Q: What does DFT-r2SCAN give for Si-site Re impurity at the 30-degree Shockley partial dislocation in Si (silicon) (Fd3̄m) (Burgers vector 1/6⟨112⟩, line along ⟨110⟩, glide plane (111), core structure: glide set, with its core atoms paired along the line, one defect per 15.4 Å of line)?
A: The Re nearest-neighbour distance at the dislocation core (q = -1) is 2.31 Å, the Loewdin partial charge of the rhenium atom at the dislocation core, for overall defect charge -1 is 0.02 e, the core-centre distance of the minimum-energy site, charge -1 is 0.8 Å and the excess Voronoi volume, in the undecorated dislocation core, of the lowest-energy site for defect charge -1 is 1.9 %.

Q: What does LAK on r2SCAN geometries give for an In atom (bonded to 5 O; 3.56 Å from the defect) at an O vacancy with two H 3.6 and 3.9 Å away (charge +2; as one H on metal and a hydroxyl; the missing O was bonded to 1 In and 3 Zn; the metals nearest to the vacant site are Zn at 1.7 Å, Zn at 2.2 Å, Zn at 2.2 Å, In at 2.5 Å and Zn at 3.0 Å) in amorphous phase of In-Ga-Zn-O with 2:1:3 cation stoichiometry (remark: such values missed their lab check, which had only other elements; a learned potential made the glass)?
A: The ¹¹⁵In quadrupole coupling C_Q (eQV_zz/h) is 177 MHz.